{"compound": "hexagonal Li2MgSn", "space_group": "#194", "method": "HSE06", "calculated band gap [eV]": 0.00}
{"compound": "orthorhombic CaVOF4", "space_group": "#43", "method": "PBE+U", "calculated gap between filled and empty bands at the mesh's k-points, which can be wider than the band gap (0 if under 0.1 eV) [eV]": 2.63}
{"compound": "tetragonal GeBiSbTe4", "space_group": "#119", "method": "PET-OMat-S (machine-learned potential)", "remark": "without LO-TO splitting", "highest zone-center phonon frequency [cm⁻¹]": 108}
{"compound": "orthorhombic KScZr2O6", "space_group": "#38", "method": "PBEsol", "hole mass (harmonic mean over directions) [m_e]": 1.797}
{"compound": "Sr2HfNbO6", "space_group": "I4/m", "system": "-0.75% biaxial strain in the (100) plane", "method": "PET-OMat-S (machine-learned potential)", "volume [Å³ per atom]": 13.6}
{"compound": "vacancy-ordered double perovskite K2SnBr6", "space_group": "#225", "system": "biaxial ε∥ = -1.6%, (001) plane", "method": "PBE0@PBE", "calculated smallest direct gap [eV]": 2.864}
{"compound": "trigonal Ga4PAs3", "space_group": "#156", "method": "PBE", "volume [Å³ per atom]": 23.0}
{"compound": "AlBN2", "space_group": "Amm2", "method": "rev-vdW-DF2", "lattice constant a [Å]": 2.790, "lattice constant b [Å]": 6.147, "lattice constant c [Å]": 4.999, "density [g/cm³]": 2.549, "mean distance to the nearest neighbour [Å]": 1.538, "shortest distance from N to its first shell of neighbours [Å]": 1.421}